First-principles data

compound  symmetry  system  method  energy relative to the unstrained structure [meV/atom]  σ_uniaxial (tensile > 0) [GPa]
trigonal C6Si5Sn  P3m1, no. 156  -3% [0001] uniaxial strain  SevenNet-l3i5 (machine-learned potential)  13.02  -12.24
orthorhombic ordered Zr0.75Ti0.25O2  Amm2, no. 38  -0.5% [100] uniaxial strain  SevenNet-l3i5 (machine-learned potential)  0.105  -0.581